Simulation summary

| formula | symmetry | functional | result |
|---|---|---|---|
| YTlTe<sub>2</sub> | P-3m1, no. 164 | HSE | calculated E<sub>g</sub> 0.42 eV |
| ZrOF<sub>2</sub> (zirconyl fluoride) | P4/mmm, no. 123 | GGA-PBE | magnetization M 0.00 Bohr magnetons per atom |